Formula & Space group & Case & Method & Remark & Result \\
\hline
reaction Mo(CH2CHCH2)Cp(CO)2* → Mo(CH2CCH2)Cp(CO)2* + H* on Mo(321) precovered with 10.8 H per nm² & - & 1.67 nm² of surface per periodic cell & RPBE//rev-vdW-DF2 & an adsorbate's ring lies on the surface, and has nearly left its metal; the barrier may be too low, as DFT didn't follow the whole path; the reactant is unbound in this method, so this means little; the top lies below the separated reactants or products & activation barrier from the adsorbed reactant -0.34 eV \\
AlAs & F-43m & in tension along [221], other stresses relaxed & RPBE & - & true tensile stress (at 15% tensile strain) 11.7 GPa; true tensile stress (at 17.5% tensile strain) 12.3 GPa; true tensile stress (at 19% tensile strain) 12.4 GPa; true tensile stress (at 20% tensile strain) 12.3 GPa; true tensile stress (at 21.2% tensile strain) 12.0 GPa; true tensile stress (at 22.5% tensile strain) 11.5 GPa \\
α-quartz silicon(IV) oxide & P3221, #154 & F–H complex (F_O–H_i), μ_tot(q = -1) = 1 μB, μ_tot(q = -2) = 0 μB & HISS & it has rearranged away from the named sites; one charge is never the lowest (negative U); the pair isn't bound at some charges; such values missed their lab check & vertical photoionization energy (electron release from charge -2) 3.80 eV; vertical emission energy if radiative (hole capture at charge -2) 5.17 eV \\
perovskite SrZrO3 with 1 Bi for Sr and 1 Na for Sr in 8 formula units & - & lowest arrangement found, stress-free, space group P1 & DFT (PBEsol) & not checked against measurements; functionals give different space groups & lowest zone-center optical phonon (40-atom cell, no LO-TO splitting) 42 cm-1; highest zone-center optical phonon (40-atom cell, no LO-TO splitting) 776 cm-1 \\
the product complex of the gas-phase abstraction Mo((CH3)3CN)2Cl2 + SiH3 → Mo((CH3)3CN)2Cl + SiH3Cl & - & doublet & PBE0-D3(BJ)//ωB97X-D3(BJ) & not checked against measurements & enthalpy at 298 K relative to the separated reactants -70.7 kJ/mol \\
the fourth transition state in the aqueous cleavage of the Zr-O bond of Zr(OH)3-OZr(OH)3 (a cluster model of ZrO2) by H3PO4 & - & no further explicit waters, etchant at 1 mol/L, a path on which the metal first binds the new group; at this point: Zr-O forms & ωB97M-V/SMD//B3LYP-D4 & - & Zr-O Wiberg bond order (bond to the leaving group) 0.59; intrinsic atomic orbital charge on the central Zr 1.89 e; intrinsic atomic orbital charge on the leaving O -0.79 e; Zr-O Wiberg bond order (forming bond) 0.05 \\
wurtzite GaN with Mg on 8.33% of the cation sites and Zr on 8.33% of the cation sites & - & (0001) film at +2% biaxial strain, one quasi-random Ga40Mg4Zr4N48 cell, lowest unconstrained path found for polarization reversal in 48 formula units & DFT (LDA) & not checked against measurements & switching barrier 93.3 meV per formula unit \\
ZnO(0001) (wurtzite, hydroxylated, 5.6 bridging OH/nm²) & - & Zn atom (in C2H5OZn; bonded to O, and to 2 O of the surface) of the adsorbed product of the step O-ZnEt* + H2O2 → O-Zn(OEt)* + H2O (earlier: ZnEt2 binds at O-H and loses Et as C2H6), surface coverage 0.92 nm⁻² & r2SCAN+rVV10 & the slab has an unscreened polarization field; the product may have lower forms & bond length Zn-O 1.98 Å; shortest bond length Zn-O (to the surface) 1.81 Å; longest bond length Zn-O (to the surface) 1.91 Å; height above the adsorbate-free surface's top heavy atom 0.9 Å \\
amorphous indium-gallium oxide (2:1 In:Ga) & - & In atom (bonded to 5 O; to 6 O without the defect; 2.09 Å from the defect) at an O vacancy (charge 0; the missing O was bonded to 2 In and 2 Ga; nearest metals In at 1.8 Å, Ga at 1.8 Å, In at 2.1 Å, Ga at 2.3 Å and Ga at 3.7 Å) & DFT (r2SCAN) & not checked against measurements; a learned potential made the glass; with the core hole its sign may differ & initial-state In 1s binding-energy shift (relative to its element's mean in the defect-free film) 0.12 eV; initial-state In 1s binding-energy shift (relative to the same atom without the defect) 0.29 eV \\
a bilayer of WSSe (Se-W-S from the bottom) on WSSe (S-W-Se from the bottom) in AbA AbA stacking & - & under a vertical pressure of 8 GPa, sites lettered from the bottom, anions in capitals & rev-vdW-DF2 & not checked against measurements; sensitive to the choice of valence shells & energy (enthalpy) relative to AbA BcB stacking 312.98 meV per unit cell; interlayer spacing between the facing atomic planes 3.267 Å \\
surface-fluorinated monoclinic HfO2(001) bearing 7.6 bridging fluorine atoms per square nanometer & - & C atom (bonded to 3 H and N; one of 4 alike) of intact adsorbed SiMe2(NMe2)2, surface coverage 0.95 nm⁻² & PBEsol ΔSCF on r2SCAN+rVV10 geometries & its lab check passed, but had no case like this; one of several forms of this termination; the surface is metastable, as it has a lower form & core-level C 1s binding energy (from the vacuum level of the adsorbate-free surface, calibrated to one measured line) 291.24 eV \\
layered hexagonal (held flat) AlN with O on 6.25% of the anion sites and compensating vacancies on 2.08% of the cation sites & - & clamped to the wurtzite phase's (0001) plane at +2% biaxial strain, Al47N45O3 cell & r2SCAN+rVV10 & - & volume per cation site 18.57 Å³; c/a ratio 1.352; mean in-plane stress (positive if tensile) -20.1 GPa \\
SrO-terminated tetragonal SrTiO3 (001), bare before modification, with 2.5 O/nm² substituted by 2 Br each & - & removal of one surface atom as SrBr2(g), simulation cell with a 1.21 nm² cross-section parallel to the surface & r2SCAN+rVV10 & not checked against measurements; a rebuilt layer, which a real surface needn't reach; an upper bound & removal energy (at the easiest site found, with any ligands taken from the surface) 3.66 eV \\
CuAl2 & I4/mcm & randomly placed Ag atoms on Al sites, 11.9 per 100 lattice sites, or 18% of the Al sites & r2SCAN on PBEsol geometries & - & rough share of the projected density of states at the Fermi level (on Cu) 50 %; rough share of the projected density of states at the Fermi level (on Al) 34 %; rough share of the projected density of states at the Fermi level (on Ag) 16 % \\
amorphous indium-gallium oxide (1:2 In:Ga) & - & In atom (neighbours O at 2.09, 2.10, 2.14, 2.18, 2.26 and 2.36 Å; nearest metal Ga at 2.92 Å), pristine structure from quench run 8 & r2SCAN ΔSCF & not checked against measurements; a learned potential made the glass & core-level In 3d binding-energy shift (relative to its element's mean in the defect-free film) -0.30 eV \\
gaseous Fe(C6H6) & - & name: (benzene)iron & binary-encounter-Bethe (BEB) theory on G0W0 levels//ωB97X-D3(BJ) & not checked against measurements; spin-contaminated & peak total electron-impact ionization cross section 20.4 Å²; electron energy at the peak of the ionization cross section 78 eV \\